Computed values

- diamond cubic Si, beryllium interstitial (Beᵢ), charge +1, spin 1/2, about D3d symmetry, nucleus: Si with 1 Be at 2.30 Å and 4 Si at 2.35 to 2.43 Å, 2.3 Å from the atom with the most spin, mean of 6 alike: r²SCAN on HSE06 geometries net spin on the atom (in its Voronoi cell) 0.023 electrons
- baddeleyite-type HfO₂, nitrogen interstitial next to a tin-on-hafnium substitution (Nᵢ–Sn_Hf), charge 0, spin 1/2, about C1 symmetry, nucleus: Sn with 5 O at 2.02 to 2.14 Å and 1 N at 2.09 Å, part of the defect, 2.09 Å from the atom with the most spin: DD-PBE0 on HSE06 geometries net spin on the atom (in its Voronoi cell) -0.003 electrons